triclinic Bi₄Sb₂Se₄S₂Te₃ (P1̄) by rev-vdW-DF2 => formation energy -0.28 eV/atom
monoclinic In₂SeS (P2/m) by r²SCAN (remark: doubtful: it includes the strain energy of another functional's geometry) => formation energy -0.65 eV/atom
karrooite (MgTi2O5) (Cmcm) by PBEsol => formation energy -3.11 eV/atom [observed: formation enthalpy = -2509.3 kJ/mol (298 K, solution calorimetry)]
orthorhombic Sn₃Ga₁₂Sb₆TeS₂ (Fmm2) by r²SCAN => formation energy -0.21 eV/atom
tetragonal SnGe₄ (I4₁/a) by LDA (remark: doubtful: it includes the strain energy of another functional's geometry) => formation energy 0.04 eV/atom
orthorhombic Cd₃Mg₂S₃Se₂ (Imm2) by r2SCAN+SOC (remark: doubtful: it includes the strain energy of another functional's geometry) => formation energy -1.11 eV/atom
hexagonal ScLuLa₂O₆ (P6̄m2) by r2SCAN+D3(BJ)-ATM => formation energy -3.77 eV/atom
hexagonal Ni₄LaCaGe₂ (P6̄m2) by LDA (remark: doubtful: it includes the strain energy of another functional's geometry) => formation energy -0.46 eV/atom